Computed values

1. tetragonal ScZrSn (P4/nmm, no. 129): r2SCAN average interband ε₂ between 800 and 2500 nm 26
2. triclinic K2FeMo2O8·2H2O (P-1, no. 2): r2SCAN+U oxygen 2p occupation number per atom 4.9, centre of gravity of the occupied O 2p states with respect to the top of the valence band -4.06 eV, hydrogen 1s occupation number per atom 0.3, centre of gravity of the occupied H 1s states with respect to the top of the valence band -8.55 eV
3. hexagonal Y3Rh2AuZn3 (P-62m, no. 189): r2SCAN hyperbolic bandwidth 0.00 eV, average interband ε₂ between 800 and 2500 nm 49
4. monoclinic TaIrSi (P21/m, no. 11): r2SCAN tantalum 5d occupation number per atom 4.1, Ta 5d-band center vs. E_F (occupied states) -3.18 eV, iridium 5d occupation number per atom 8.0, Ir 5d-band center vs. E_F (occupied states) -3.98 eV, silicon 3p occupation number per atom 2.9, Si 3p-band center vs. E_F (occupied states) -4.89 eV
5. NbCoSn half-Heusler: r2SCAN niobium 4d occupation number per atom 4.3, centre of gravity of the occupied Nb 4d states with respect to the top of the valence band -1.82 eV, cobalt 3d occupation number per atom 7.9, centre of gravity of the occupied Co 3d states with respect to the top of the valence band -1.38 eV, tin 5s occupation number per atom 1.3, centre of gravity of the occupied Sn 5s states with respect to the top of the valence band -7.67 eV
6. monoclinic MgAuZn3 (P21/m, no. 11): r2SCAN V_zz(Mg) 1.59 ×10²¹ V/m², asymmetry parameter of the electric field gradient at Mg 0.77, Mg quadrupolar coupling constant C_Q (absolute value) 7.64 MHz, highest zero-field quadrupole resonance frequency of the Mg nuclei 2.10 MHz
7. Y2Zn2In (Cmmm): r2SCAN abs. cross section per particle volume (small sphere in water, 400–700 nm) 18 μm²/μm³, abs. cross section per particle volume (small sphere in water, 700–1350 nm) 8.1 μm²/μm³
8. monoclinic Ca2NiTaO6 (P21/m, no. 11): r2SCAN+U magnetization M 0.1 μB per atom